Compound, System, Functional, Remark, Result
Ru(0001) with 6.0 Cl per nm² on its terrace, "etch step *RuO3 + *Cl → RuO3Cl(g) (the Ru is an adatom, and takes Cl from the terrace), 1.01 nm² cell", transition-state theory on RPBE//r2SCAN+rVV10, not checked against measurements; a higher saddle may lie on the way; the products lie above the transition state; the saddle may be that of another motion, "log10 of the rate constant of the barrier-crossing step at 25 °C, with k in s⁻¹ 1.6; log10 of the rate constant of the barrier-crossing step at 250 °C, with k in s⁻¹ 6.5; log10 of the rate constant of the barrier-crossing step at 600 °C, with k in s⁻¹ 9.1"
gaseous MoH4⁻, anion of: molybdenum tetrahydride, ωB97M-V//ωB97X-D3(BJ), -, spin multiplicity of the ground state 4